{"formula": "Mg3Zn16AlO(OH)20F19", "sg": "P1, No. 1", "xc": "HSE06", "theoretical band-gap energy [eV]": 5.05}
{"formula": "Ba12SrO6(O2)7", "sg": "I4/mmm, No. 139", "xc": "G₀W₀@r2SCAN", "theoretical G₀W₀ quasiparticle band gap [eV]": 3.58}
{"formula": "K3Cu2Au11", "sg": "P2_1/m, No. 11", "xc": "PBEsol", "density [g/cm3]": 12.24, "energy relative to competing phases [meV/atom]": 47, "total density of states (TDOS) at E_F [per eV per atom]": 0.24}
{"formula": "BaYbO2", "sg": "R-3m, No. 166", "xc": "LDA", "formation energy per atom [eV/atom]": -3.05}